Simulation summary

otherwise H-covered Si(110), band of the antisymmetric deformation of SiH3 bonded to Si (2 modes per cell) at the reacting site after the step Si2H6(g) → Si2H5* + H* (at two bonded surface atoms (bare Si and bare Si)), 1.3 nm² cell by rev-vdW-DF2 (remark: the product may have lower forms) → harmonic vibrational frequency (intensity-weighted average) 911 1/cm
SiO2(101) (α-cristobalite, 4.9 single silanols/nm²), band of the wag of SiH2 bonded to two O (mixed with the Si-O stretch of OH bonded to Si; one mode per cell) at the reacting site after the step O-SiH2I* + H2O → O-SiH2(OH)* + HI (earlier: SiH2I2 binds at O-H and loses I as HI), 1.6 nm² cell by rev-vdW-DF2 (remark: such values missed their lab check in r2SCAN+rVV10; the product may have lower forms) → ω_harm 902 1/cm
bare beta-Si3N4 (0001), band of the antisymmetric C-H stretch of CH3 bonded to N (the higher in wavenumber of 2 such; 4 modes per cell) at the reacting site after the step Hf(NEtMe)4 → Hf(NEtMe)3* + NEtMe*, 1.5 nm² cell by PBEsol (remark: such values missed their lab check in r2SCAN+rVV10; the product may have lower forms) → harmonic vibrational frequency (intensity-weighted average) 2990 1/cm